Computed values

Within HSE06 hybrid DFT, Zn3Al3SbAs2Se3 (Cm, #8) is found to have a ZnAlAsSe–ZnAlSbSe mixing energy (R3m endmembers as reference) of 1.821 meV/atom.